First-principles data

Calculations on Ta<sub>4</sub>NbN<sub>5</sub> (#38) (-2% isotropic strain within the (001) plane) with GGA-PBEsol yield an electronic DOS in a window of about ±0.2 eV centered on the Fermi energy of 0.054 states/eV per atom, a strain energy E<sub>s</sub> of 23.23 meV atom⁻¹ and an average in-plane stress (tensile positive) of -17.56 GPa. Calculations on SnPbGe2 (P-4m2) (-0.75% uniaxial strain along [100]) with PBE+D3(BJ) (remark: doubtful) yield an electronic DOS in a window of about ±0.2 eV centered on the Fermi energy of 0.131 states/eV per atom. Calculations on tetragonal WSi<sub>2</sub> (#139) (uniaxial strain ε = -2.4% along [110]) with LAK yield an electronic DOS in a window of about ±0.2 eV centered on the Fermi energy of 0.067 states/eV per atom. Calculations on Sr<sub>2</sub>FeNbO<sub>6</sub> (#123) with GGA-PBE (remark: not the ground state) yield an electronic DOS in a window of about ±0.2 eV centered on the Fermi energy of 0.272 states/eV per atom, a spin polarization around the Fermi energy of -41.72 % and a largest atomic spin magnetic moment of 3.113 μB. With DFT-LDA, we obtain for Fe3CoS2Se2 (Pm) (-1% uniaxial strain along [100]) an electronic DOS in a window of about ±0.2 eV centered on the Fermi energy of 0.776 states/eV per atom. With GGA-PBEsol, we obtain for Cu<sub>2</sub>GeHfO<sub>4</sub> (#164) an electronic DOS in a window of about ±0.2 eV centered on the Fermi energy of 0.302 states/eV per atom. With WC, we obtain for InBAsP (#25) (remark: doubtful) an electronic DOS in a window of about ±0.2 eV centered on the Fermi energy of 0.092 states/eV per atom. With GGA-PBE, we obtain for ZrPt<sub>2</sub>NiSi<sub>4</sub> (#6) (uniaxial strain ε = -2.4% along [001]) an electronic DOS in a window of about ±0.2 eV centered on the Fermi energy of 0.538 states/eV per atom, a strain energy E<sub>s</sub> of 2.130 meV atom⁻¹ and an axial stress under uniaxial loading (tensile positive) of -1.900 GPa. With GGA-PBE, we obtain for HfMoN<sub>2</sub> (#123) (at the lattice parameters of HfZrN<sub>2</sub>) an electronic DOS in a window of about ±0.2 eV centered on the Fermi energy of 0.744 states/eV per atom and a mean carrier speed at the Fermi energy of 4.276 10⁵ m/s. Calculations on Ru5Pt3 (Pmm2) with GGA-PBE yield an electronic DOS in a window of about ±0.2 eV centered on the Fermi energy of 1.197 states/eV per atom, a Hill shear modulus of 117.1 GPa and a polycrystalline Young's modulus (Hill) of 309.1 GPa. Calculations on IrMoO<sub>5</sub> (#38) (+2.4% isotropic strain within the (001) plane) with r2SCAN meta-GGA yield an electronic DOS in a window of about ±0.2 eV centered on the Fermi energy of 0.278 states/eV per atom, a strain energy E<sub>s</sub> of 24.19 meV atom⁻¹ and an average in-plane stress (tensile positive) of 12.04 GPa. Calculations on MoP (P-6m2) (-0.8% uniaxial strain along [11-20]) with r2SCAN meta-GGA yield an electronic DOS in a window of about ±0.2 eV centered on the Fermi energy of 0.371 states/eV per atom and a mean carrier speed at the Fermi energy of 6.437 10⁵ m/s. Calculations on HfSTe (#187) with PBE+D3(BJ) yield an electronic DOS in a window of about ±0.2 eV centered on the Fermi energy of 0.503 states/eV per atom. Calculations on VCr3B3C (Amm2) (-0.8% biaxial strain in the (001) plane) with GGA-PBEsol yield an electronic DOS in a window of about ±0.2 eV centered on the Fermi energy of 0.647 states/eV per atom, a strain energy E<sub>s</sub> of 2.356 meV atom⁻¹ and an average in-plane stress (tensile positive) of -5.311 GPa. With GGA-PBEsol, we obtain for TaTiSi<sub>2</sub> (#166) (-3% isotropic strain within the (0001) plane) an electronic DOS in a window of about ±0.2 eV centered on the Fermi energy of 0.541 states/eV per atom, a mean carrier speed at the Fermi energy of 4.318 10⁵ m/s, a strain energy E<sub>s</sub> of 10.02 meV atom⁻¹ and an average in-plane stress (tensile positive) of -3.714 GPa. Calculations on a freestanding sheet of TaWS<sub>3</sub>Se with RPBE yield an electronic DOS in a window of about ±0.2 eV centered on the Fermi energy of 0.483 states/eV per atom. With GGA-PBE, we obtain for ZrNbC<sub>2</sub> (#123) an electronic DOS in a window of about ±0.2 eV centered on the Fermi energy of 0.318 states/eV per atom, a mean carrier speed at the Fermi energy of 6.609 10⁵ m/s, a Hill shear modulus of 190.3 GPa, a polycrystalline Young's modulus (Hill) of 458.9 GPa, a second-order elastic constant C<sub>11</sub> of 494.8 GPa and a second-order elastic constant C<sub>12</sub> of 166.7 GPa. Measurements on Zr0.5Nb0.5C (alloy, Fm-3m) find a Young's modulus of 451 GPa (before irradiation). With PBE+SOC, we obtain for LaAl<sub>2</sub>Ge<sub>2</sub> (#164) (-1.5% isotropic strain within the (0001) plane) an electronic DOS in a window of about ±0.2 eV centered on the Fermi energy of 0.378 states/eV per atom. Calculations on LiRuIn<sub>2</sub> (#225) (ε<sub>biax</sub> = +4.5% in the (110) plane, all other strains zero) with WC yield an electronic DOS in a window of about ±0.2 eV centered on the Fermi energy of 0.541 states/eV per atom and a mean carrier speed at the Fermi energy of 5.979 10⁵ m/s. Calculations on W2MoCrN4 (Cm) (-0.75% biaxial strain in the (100) plane) with GGA-PBE (remark: doubtful) yield an electronic DOS in a window of about ±0.2 eV centered on the Fermi energy of 0.529 states/eV per atom, a strain energy E<sub>s</sub> of 2.462 meV atom⁻¹ and an average in-plane stress (tensile positive) of -5.028 GPa. With GGA-PBE, we obtain for B2 CoFe (Pm-3m) an electronic DOS in a window of about ±0.2 eV centered on the Fermi energy of 0.724 states/eV per atom, a spin polarization around the Fermi energy of -56.41 % and a largest atomic spin magnetic moment of 2.742 μB. In the lab, it shows an ordered moment of 2.9 μB (for Fe). With DFT-LDA, we obtain for Ti3Co3Ge2Si (P-6) an electronic DOS in a window of about ±0.2 eV centered on the Fermi energy of 0.778 states/eV per atom. With revPBE, we obtain for ErHf (#187) an electronic DOS in a window of about ±0.2 eV centered on the Fermi energy of 7.468 states/eV per atom, a mean carrier speed at the Fermi energy of 0.576 10⁵ m/s, a spin polarization around the Fermi energy of -83.51 % and a largest atomic spin magnetic moment of 2.439 μB. With GGA-PBE, we obtain for Ni<sub>4</sub>SiGe<sub>3</sub> (#8) an electronic DOS in a window of about ±0.2 eV centered on the Fermi energy of 0.360 states/eV per atom. With GGA-PBE, we obtain for TaRuRhCo (Pmmm) (+1.5% uniaxial strain along [010]) an electronic DOS in a window of about ±0.2 eV centered on the Fermi energy of 0.901 states/eV per atom and a mean carrier speed at the Fermi energy of 3.796 10⁵ m/s. With GGA-PBE, we obtain for NbMoCo6 (P-6m2) (-1.5% uniaxial strain along [0001]) (remark: doubtful) an electronic DOS in a window of about ±0.2 eV centered on the Fermi energy of 0.823 states/eV per atom. With GGA-PBEsol, we obtain for In<sub>3</sub>NAs<sub>2</sub> (#156) (at the lattice parameters of In<sub>3</sub>NP<sub>2</sub>) an electronic DOS in a window of about ±0.2 eV centered on the Fermi energy of 0.119 states/eV per atom. Calculations on Cu3Au-type MnPt<sub>3</sub> with GGA-PBEsol yield an electronic DOS in a window of about ±0.2 eV centered on the Fermi energy of 0.808 states/eV per atom, a mean carrier speed at the Fermi energy of 4.092 10⁵ m/s, a spin polarization around the Fermi energy of 28.72 %, a largest atomic spin magnetic moment of 3.686 μB, a direction-averaged ω<sub>p</sub> of 6.154 eV and a directionally averaged resistivity–mean free path product of 7.494 10⁻¹⁶ Ω m². When it is measured, the ordered moment is 3.64 μB (Cu3Au type, for Mn). Calculations on HfZrTiN<sub>3</sub> (#44) with GGA-PBE yield an electronic DOS in a window of about ±0.2 eV centered on the Fermi energy of 0.398 states/eV per atom. With DFT-LDA, we obtain for Ti<sub>2</sub>PN (#123) (external pressure of 9 GPa) an electronic DOS in a window of about ±0.2 eV centered on the Fermi energy of 0.539 states/eV per atom and a mean carrier speed at the Fermi energy of 5.381 10⁵ m/s. With GGA-PBEsol, we obtain for CaAl<sub>2</sub> (#191) (initialized in the P-3m1 phase) an electronic DOS in a window of about ±0.2 eV centered on the Fermi energy of 0.433 states/eV per atom. With GGA-PBEsol, we obtain for HfSiCSn (#156) (remark: doubtful: the cell's symmetry or starting geometry may have kept it from a lower structure) an electronic DOS in a window of about ±0.2 eV centered on the Fermi energy of 0.572 states/eV per atom.